{"formula": "tetragonal ordered Ba0.5Ca0.5HfO3", "sg": "P4/mmm, no. 123", "xc": "GGA-PBEsol", "calculated band gap [eV]": 3.62}